Computed values

* Sc3N2 in #166: PBEsol ΔE_f -1.67 eV per atom